{"compound": "Al2NP", "space_group": "R3m", "system": "Ge dopant on an Al site (4-fold site), 1-in-14 replacement", "method": "PET-OMAD-S (machine-learned potential)", "remark": "doubtful: it includes the strain energy of another functional's geometry", "substitution energy E_sub [eV]": 1.1}
{"compound": "ZrOSe", "space_group": "P4/nmm", "system": "(100) surface, 5.5 Å film", "method": "HSE06@PBE", "electron affinity [eV]": 3.5}
{"compound": "HfPd2", "system": "(110)-oriented slab, roughly 10 Å in thickness, outermost Pd sites occupied by Au", "method": "DFT-PBEsol", "workfunction [eV]": 4.6}
{"compound": "CrSiTe3", "space_group": "R-3", "system": "neutral C interstitial, 30-atom cell", "method": "rev-vdW-DF2", "greatest distance moved by any host atom [Å]": 0.567}